Computed values

With OFR2, we obtain for Te substituting for As in Co3AsO8 (space group R-3m) (1 in 4) a density of states within about 0.4 eV of the Fermi level of 0.648 states/eV per atom, a spin polarisation near the Fermi level of -47.96 %, a net spin moment of the cell of 6.999 μB and a largest spin moment on one atom of 0.487 μB. With MVS, we obtain for a thin (111)-oriented layer of YbSn$_{3}$ (about 11 Å thick, with Ge for the outermost Sn) a density of states within about 0.2 eV of the Fermi level of 0.424 states/eV per atom. With LDA, we obtain for a neutral Al interstitial in InAlS2 (space group I4/mcm) (32-atom cell) a density of states within about 0.4 eV of the Fermi level of 0.124 states/eV per atom. Calculations on TaNb$_{4}$Se$_{2}$S$_{2}$ (space group C2/m) with HSE06 yield a calculated band gap of 0.00 eV. With PBEsol, we obtain for Au$_{6}$InBi$_{5}$ (space group R32) a density of states within about 0.4 eV of the Fermi level of 0.399 states/eV per atom and a highest zone-centre vibration of the computed cell of 157.4 cm⁻¹. With LDA, we obtain for a nanosheet of ordered GaTe$_{0.5}$Se$_{0.5}$ (space group P3m1) (3 layers) (remark: doubtful) an electron affinity of 3.95 eV. Calculations on the (110) surface of Ti2MoAl (space group P4/mmm) (6.8 Å film) with r²SCAN yield a mean distance to the nearest neighbour of 2.680 Å, a distance between the film's outermost nuclei of 4.687 Å and a shortest distance between two atoms of 2.621 Å. With GFN1-xTB (tight binding), we obtain for In3BN4 (space group P63mc) a bulk modulus of 106 GPa. With r²SCAN, we obtain for a neutral Pt-site vacancy (V$_\text{Pt}$) (next to 2 Pt and 8 Ti) in Ti$_{3}$Pt$_{5}$ (space group P4/mmm) (32-atom cell) a density of states within about 0.4 eV of the Fermi level of 0.513 states/eV per atom. With r²SCAN, we obtain for In$_{3}$AgGa$_{4}$S$_{8}$ (space group P4/m) (remark: doubtful) an extinction coefficient at 589 nm of 0.539. With r²SCAN+rVV10, we obtain for the (010) face of La$_{6}$NO$_{5}$ (space group C2/m) (10.9 Å film) a surface energy of 1.49 J/m2. With r²SCAN, we obtain for the (11$\bar{2}$0) face of RuCoNi$_{2}$ (space group P$\bar{6}$m2) (5.1 Å film) a density of states within about 0.2 eV of the Fermi level of 1.054 states/eV per atom, a spin polarisation near the Fermi level of -44.40 % and a largest spin moment on one atom of 2.144 μB. Calculations on a neutral Al-on-Ge antisite defect (Al$_\text{Ge}$) in BaLaAl$_{2}$Ge$_{2}$ (space group P$\bar{3}$m1) (54-atom cell) with HSE06 (remark: doubtful: the cells may differ in a second way, such as a distortion that only some of them made, so their differences needn't come from the stated change) yield a density of states within about 0.4 eV of the Fermi level of 0.352 states/eV per atom. With r²SCAN+D3(BJ), we obtain for Sn$_{2}$Pt$_{2}$S$_{5}$Se$_{3}$ (space group P3m1) a calculated widest gap near the Fermi level of 0.489 eV and a calculated gap between filled and empty levels of 0.489 eV. With rev-vdW-DF2, we obtain for a nanosheet of In$_{2}$Ga$_{4}$Te$_{3}$Se$_{3}$ (space group Cm) (2 layers) (remark: doubtful) an ionization energy of 5.52 eV. With PBEsol, we obtain for the (110) face of FePt$_{5}$Zn$_{4}$ (space group P4/mmm) (6.0 Å film) a net moment of 0.37 μB/atom.